Computed values

compound, space group, functional, D(E) averaged from about 0.2 eV below to about 0.2 eV above E_F [states/eV per atom]
Lu2Ga2P2SbAs, No. 25, DFT-PBE, 0.159